compound & symmetry & case & theory & remark & result \\
\hline
Ru & P63/mmc & cleavage through a sheet of interstitial F in the (0001) plane, 3.95 F per nm² or 1 per 4 primitive cells of the plane, neutral cell, cut between atomic planes 2.13 Å apart, with F in the crystal before cleaving & r2SCAN & - & Bader charge of F -0.70 e; shortest F-Ru distance 1.968 Å; expansion normal to the sheet 0.38 Å \\
bixbyite In2O3 & Ia-3 & C on O's site next to a vacancy of O, charge 0, atom: C with 4 In at 2.11 to 2.21 Å, part of the defect & r2SCAN & - & Bader charge of C (ground state) -1.33 e \\
gas-phase reaction SiF2(CH3)2 → SiF(CH2)(CH3) + HF & - & - & PBE0-D3(BJ) & the same calculation in ωB97M-V missed its lab check on main-group barriers; the saddle lies below the separated products & activation enthalpy at 298 K (one step) 356.2 kJ/mol; activation entropy at 298 K and 1 bar (one step) 14 J/(mol K) \\
wurtzite AlN & - & oxygen-on-nitrogen substitution next to a vacancy on the aluminum sublattice, charge -1, spin 1/2, about C1 symmetry, nucleus: Al with 4 N at 1.87 to 1.89 Å, 1.88 Å from the atom with the most spin & HSE06 & the isotropic part lacks core polarization & isotropic ²⁷Al hyperfine coupling a -25.4 MHz; axial ²⁷Al hyperfine coupling b (A∥ = a + 2b) 1.38 MHz \\
clean Cu2O(111) & - & ordered monolayer of the thiol C12H10S (R-SH → RS* + H*, R = biphenyl-4-yl, H* on a surface anion), areal density 4.84 nm⁻², 3-molecule supercell & rev-vdW-DF2 & this kind of calculation missed its lab check; a non-stoichiometric surface may be more stable; the molecules pull a cation off the surface, and may etch it & monolayer thickness (from the uncoated surface's top atom to the molecules', not counting H) 9.8 Å \\
*AlHBr → *AlBr + *H on the Al/Sc-terminated Al3Sc(111) facet & - & - & rev-vdW-DF2 & this method puts whole depositions too far uphill & reaction energy (each species adsorbed separately) -0.13 eV \\
reaction Co(iPr-dad)2* → Co(CH3CH(CH3)NCHCNCH(CH3)CH3)(iPr-dad)* + H* on Si-terminated CoSi2(111) & - & iPr-dad: 1,4-diisopropyl-1,4-diazabutadiene & r2SCAN+rVV10//rev-vdW-DF2 & this method puts whole depositions too far uphill; close to its periodic image, so may depend on the cell's size & reaction energy (each species adsorbed separately) -2.79 eV \\
(110) ZnF2 with one additional ZnF2 unit & - & reaction Zn(CH3)* + F* → ZnF(CH3)(g) at the added Zn atom (originally bonded to 5 F), cell area 1.65 nm² & r2SCAN+rVV10 & not checked against measurements & desorption energy of the etch product 1.76 eV \\
one Sb atom on free-standing monolayer 1H-WS2 with two neighbouring empty S columns & - & - & RPBE on r2SCAN+rVV10 geometries & not checked against measurements & barrier to pass through the sheet from where it lands 4.30 eV \\
bare (-111)-oriented monoclinic HfO2 surface & - & recoil ejection of O from the surface, one trajectory with 10.97 eV imparted along the outward normal to the topmost atom, O, held to the surface by 2 O-Hf bonds, 1.31 nm² surface cell at 0 K & r2SCAN molecular dynamics & - & force pulling the O back (at 56.59 fs) 0.49 eV/Å; force pulling the O back (at 69.07 fs) 0.28 eV/Å \\
gaseous GaCl3(SMe2) & - & name: trichloro(dimethyl sulfide)gallium & binary-encounter-Bethe (BEB) theory on Hartree-Fock orbitals with an ωB97M-V threshold & not checked against measurements & total electron-impact ionization cross section at 100 eV 19.6 Å²; total electron-impact ionization cross section at 200 eV 15.5 Å²; total electron-impact ionization cross section at 500 eV 9.14 Å²; total electron-impact ionization cross section at 1000 eV 5.59 Å² \\
electron-impact ion-pair formation from gas-phase AlOF2 giving AlF2⁺ and O⁻ & - & - & PBE0-D3(BJ)//ωB97X-D3(BJ) & not checked against measurements & thermochemical threshold energy at 0 K 11.84 eV \\
Co2/Si0.5Ge0.5(100)-(2×1):H (one H per surface dimer atom) & - & putative global minimum, including any reaction with the surface & PBEsol & the same calculation in r2SCAN+rVV10 missed its lab check; an atom lies within the surface; includes the cost of raising sunken adatoms to the surface; it reacts with the surface, and a lower structure may well be missing & binding energy per atom against isolated adatoms (positive if bound) 0.31 eV \\
amorphous Ga2O3 & - & O atom (bonded to 3 Ga; 2.93 Å from the defect) at interstitial H (charge +1; as a hydroxyl; nearest metals Ga at 2.3 Å, Ga at 2.6 Å, Ga at 2.7 Å, Ga at 2.8 Å and Ga at 2.9 Å) & r2SCAN & such values missed their lab check; a learned potential made the glass; includes a lasting rearrangement of the glass; the sign means little, as η is near 1 & quadrupole coupling C_Q of ¹⁷O -5.13 MHz; field-gradient asymmetry η 1 \\
bare Mo(110) against amorphous Si3N4 having 4.3 NH2 and 4.3 NH sites per nm² & - & initial uptake of MoCl5 after the inhibitor hexafluoroacetylacetone (enol) (100 Pa; a layer with a one-molecule gap in each cell wherever it stays), 10 Pa precursor partial pressure & transition-state theory on rev-vdW-DF2//r2SCAN+rVV10 (no better than guessing on published processes) & this method missed its lab check on sticking probabilities; first steps on ideal surfaces, not a film's selectivity; one patch of a glass that a learned potential made; the slab has a lower form; this approach missed its lab check on selectivity; uptake on Mo(110) may be too high; uptake on Si3N4 is rough & log10 of the uptake rate on Mo(110) over that on Si3N4 (250 °C) 4.8; log10 of the uptake rate on Mo(110) over that on Si3N4 (400 °C) 4.8; log10 of the uptake rate on Mo(110) over that on Si3N4 (550 °C) 4.8 \\
polar orthorhombic ZrO2 whose cation sites are 12.5% Al and 6.25% Ti, with 3.12% of the O sites vacant to compensate & - & zero stress, one Zr26Al4Ti2O62 special quasirandom structure (SQS) & LDA & not checked against measurements & lattice constant a 5.183 Å; lattice constant b 4.953 Å; lattice constant c 5.016 Å \\
Si/Ti-terminated FeB-type TiSi(001) with a flat, clean surface & - & terminated with the top layer 1.13 Å above the next (Si/Ti) layer, (1×1) surface cell & r2SCAN + Boltzmann transport & this method missed its lab check on pure metals & diffuseness 1 - p of electron scattering (share of drift momentum lost, 0 if specular) 0.235; added resistivity times thickness per surface of a thick film (averaged over current directions) 12.38 μΩ cm nm; added resistivity times thickness per surface of a thick film (current along [010]) 12.28 μΩ cm nm; added resistivity times thickness per surface of a thick film (current along [100]) 12.46 μΩ cm nm; diffuseness 1 - p of electron scattering (share of drift momentum lost, 0 if specular) (before relaxation) 0.227; added resistivity times thickness per surface of a thick film (if it were fully diffuse) 52.56 μΩ cm nm \\
the reaction CH3CH(CH3)O* → CH3C(CH3)O* + H* on Al-terminated γ-TiAl(110) & - & - & r2SCAN+rVV10//rev-vdW-DF2 & the same calculation in rev-vdW-DF2 missed its lab check; the slab's lower magnetic state isn't used & activation barrier from the adsorbed reactant 1.66 eV \\
B(ads) on IrAl(110), Al/Ir-terminated & - & - & RPBE//rev-vdW-DF2 & the same calculation in rev-vdW-DF2 missed its lab check & formation energy (against BH3(g) and H2(g)) -0.79 eV \\
hydroxylated α-cristobalite SiO2(101) (single silanols, 4.9 OH/nm²) & - & surface O atom (bonded to Si, and to Hf of the adsorbate; 0.2 Å above the adsorbate-free surface's top heavy atom) beside the adsorbed product of the step O-Hf(MeCp)2(OMe)* + H2S → O-Hf(MeCp)2(SH)* + MeOH (earlier: Hf(MeCp)2Me(OMe) binds at O-H and loses Me as CH4), θ = 0.61 nm⁻² & PBEsol ΔSCF on r2SCAN+rVV10 geometries & its lab check passed, but had no case like this; the product may have lower forms & core-level O 1s binding energy (from the vacuum level of the adsorbate-free surface, calibrated to one measured line) 536.48 eV; core-level O 1s binding-energy shift (relative to the substrate's own line) -1.46 eV \\
adsorbate-free cubic-phase TaN(100) with structural distortion & - & Cl atom (bonded to Al, and to Ta of the surface; one of 2 alike) of intact adsorbed AlCl3, θ = 0.65 nm⁻² & r2SCAN ΔSCF on r2SCAN+rVV10 geometries & its lab check passed, but had no case like this; the thin slab distorts; the surface is metastable, as it has a lower form; the slab is probably too thin, so it may be 0.4 eV off & core-level Cl 2p3/2 binding energy (from the Fermi level, calibrated to one measured line) 200.54 eV \\
H-saturated Si(111) (one H bonded to each top Si atom) after 3.5 HF per nm² have been adsorbed & - & cell area 1.15 nm² & r2SCAN+rVV10 & a rebuilt layer, which a real surface needn't reach; this method missed its lab check on level shifts & highest occupied level of the slab (relative to vacuum) -5.46 eV; lowest unoccupied level of the slab (relative to vacuum) -4.05 eV \\
rutile GeO2 & - & fluorine-on-oxygen substitution next to a vacancy on the germanium sublattice, charge -2, spin 1/2, about Cs symmetry, nucleus: Ge with 6 O at 1.75 to 1.98 Å, 4.32 Å from the atom with the most spin & r2SCAN on HSE06 geometries & - & quadrupole coupling eQVzz/h of ⁷³Ge 24.3 MHz; net spin on the atom (in its Voronoi cell) -0.001 electrons \\
gas-phase reaction [Be(NMe2)2]2 → 2 Be(NMe2)2 & - & - & a collision-limit estimate on r2SCAN-D4//PBE0-D3(BJ) & not checked against measurements & log10 of an upper bound on the high-pressure rate constant in s⁻¹ (200 °C) -4.9; log10 of an upper bound on the high-pressure rate constant in s⁻¹ (300 °C) -0.6; log10 of an upper bound on the high-pressure rate constant in s⁻¹ (400 °C) 2.4 \\
single gas-phase pair of neutral Li and Cr atoms & - & lowest-energy state found, zero impact parameter, as a function of c.m. collision energy & scalar-relativistic r2SCAN & not checked against measurements & distance of closest approach (at 1000 eV) 0.2573 Å; distance of closest approach (at 3000 eV) 0.1443 Å \\
Rh(CH2CHCHCH2) adsorbed on the Rh(211) surface & - & - & rev-vdW-DF2 & - & net Bader charge on the adsorbate -0.02 e; work function change on adsorption (one adsorbate per 1.07 nm²) -0.58 eV; highest harmonic wavenumber of the adsorbate 3092 cm-1 \\
pristine TiN(100) & - & tetrakis(dimethylamido)molybdenum adsorbed on a full inhibitor layer of acetylacetone (enol) (bound by Hacac → C5H7O2* + ½ H2; 3.4 per nm²), 1.78 nm² periodic slab, gas held at 10 Pa & transition-state theory on r2SCAN+rVV10 & not checked against measurements; its electronic state is in doubt; with estimated vibrations & log10 of the equilibrium fractional coverage by the intact molecule, ignoring reactions (250 °C) -10.2 \\
fluorite-type AuIn2 & - & - & HSE06 & not checked against measurements & ballistic conductance per area (across the (001) plane) 0.679 ×10¹⁵ S/m²; ballistic conductance per area (across the (110) plane) 0.676 ×10¹⁵ S/m²; ballistic conductance per area (across the (111) plane) 0.701 ×10¹⁵ S/m²; ballistic conductance per area (mean over all planes) 0.685 ×10¹⁵ S/m² \\
gaseous AlBr3(NHMe2)⁻ & - & doublet, anion of: tribromo(dimethylamine)aluminium & ωB97X-D3(BJ) & - & Hirshfeld charge on the Al atom 0.12 e; least positive Hirshfeld charge on one Br atom -0.44 e; most positive Hirshfeld charge on one Br atom -0.35 e; Hirshfeld charge on the dimethylamine ligand 0.07 e; Hirshfeld spin population on the Al atom 0.62; lowest Hirshfeld spin population on one Br atom 0.06 \\
aqueous conversion of [ZrF3(OH)(H2O)4] (dodecahedral, singlet) to [ZrF3(OH)(H2O)3] (capped octahedral, singlet) & - & balanced with H2O(l) & ωB97M-V/SMD//B3LYP-D4 with no outer waters & not checked against measurements & standard Gibbs energy change at 25 °C 3.7 kJ/mol \\
aluminum in place of an tantalum atom in amorphous Ta40W35Si25 & - & mean across local environments, one per site & r2SCAN & a learned potential made the glass & Bader charge of Al 1.46 e; Bader volume of Al 8.1 Å³; magnetic moment of Al 0.0 μB; distance from Al to its nearest atom 2.55 Å \\
cubic O3Y2 & Ia-3, #206 & bismuth-on-yttrium substitution, site 8a, first coordination shell 6 × O, average site–O distance 2.28 Å & r2SCAN & - & Bader charge of the Bi atom (defect charge +2) 2.56 e; Bader charge of the Bi atom (defect charge 0) 1.89 e; Bader charge of the Bi atom (defect charge -2) 0.72 e \\